Computed values

- Pd2TeSeI4 [#6]: LDA (remark: doubtful: it includes the strain energy of another functional's geometry) excess enthalpy over a mechanical mixture of P21/m PdTeI2 and P21/m PdSeI2 6.865 meV per atom